Simulation summary

At the DFT-PBEsol level, hexagonal TiPt6Si4 (P-6m2) shows an E_f of -0.73 eV per atom.

At the BLYP level, tetragonal NiZn2Si (I4/mmm) shows an electronic density of states near the Fermi level (within about 0.2 eV) of 0.420 states/eV per atom and an average Fermi velocity of 7.126 10⁵ m/s.